PET-OMAD-S (machine-learned potential) gives Ta3Pt4(110) surface (No. 139) (11.9 Å thick film) a γ_surf of 2.05 J m-2. r2SCAN+SOC predicts that Ca3Pd8Au (R3m) has a D(E) averaged from about 0.4 eV below to about 0.4 eV above EF of 0.527 states/eV per atom. r2SCAN meta-GGA predicts that Pd2Te3(11-20) surface (No. 166) (8.2 Å thick film) has a D(E) averaged from about 0.2 eV below to about 0.2 eV above EF of 0.470 states/eV per atom. r2SCAN+rVV10 gives Ta3RuSe8 (Cm) a lattice constant a of 6.804 Å, a b lattice parameter of 25.48 Å and a cell parameter along the c axis of 3.457 Å.